r2SCAN+rVV10 predicts that monoclinic SnPbSi$_{6}$C$_{4}$Ge$_{4}$ (space group Pm, no. 6) (remark: doubtful: it includes the strain energy of another functional's geometry) has a ΔE$_{mix}$ vs. Pm SnSi$_{3}$C$_{2}$Ge$_{2}$ and Pm PbSi$_{3}$C$_{2}$Ge$_{2}$ of 41.61 meV per atom.